Formula & Theory & Remark & ΔE$_r$ (each adsorbed species calculated separately) [eV] \\
\hline
C–H bond cleavage in adsorbed cyclopentadiene to give adsorbed Cp and H on Al/Ru-terminated RuAl(110) & r²SCAN+rVV10//rev-vdW-DF2 & not checked against measurements; the slab's lower magnetic state isn't used & -0.55 \\